DFT results

Q: What does rev-vdW-DF2 give for SiH2I2 adsorbed on (112)-oriented, Si-terminated tetragonal WSi2 after prior adsorption of 14.5 F atoms/nm² (surface cell area 1.24 nm²) (remark: the surface itself rearranges; the layer rearranges into a lower form than its reference; may include a further rebuilding of the surface)?
A: The net Bader charge of the adsorbate is 0.10 e, the adsorption-induced work function change is -0.17 eV and the highest-frequency harmonic mode of the adsorbate is 2204 cm^-1.

Task: estimate the r²SCAN result for a vacancy on the Ga sublattice in gallium antimonide (defect charge of -3).
Answer: Sb Bader charge averaged over 4 atoms located 2.3 Å from the center of the defect -0.20 e and Ga Bader charge averaged over 12 atoms located 4.2 Å from the center of the defect 0.28 e

Q: What does PBEsol on r2SCAN geometries give for an Au dopant on a C site in tungsten semicarbide in P-31m (most favorable crystallographically distinct site) (remark: not checked against measurements)?
A: The defect formation energy of dissolved Au, carbon chemical potential from diamond, Au from its bulk is 6.12 eV.

Q: What does r2SCAN+rVV10//rev-vdW-DF2 give for Si2H6* → SiH3SiH2* + H* on O-precovered, Si-terminated Mo3Si(110) (17.0 O/nm²) (surface cell area 1.35 nm²) (remark: the same calculation in rev-vdW-DF2 missed its lab check on clean surfaces' barriers; the surface itself rearranges; the layer rearranges into a lower form than its reference; it may split as it lands; the layer has a lower arrangement that the search missed; the barrier may be too high, as the path starts above the reactants' lowest state; counts from the reactant's rearranged layer; the top may be too high, as its layer is in a higher form than the reactant's; the search may have missed a lower arrangement of the layer; may include a further rebuilding of the surface)?
A: The forward activation barrier from the adsorbed reactant is 4.59 eV.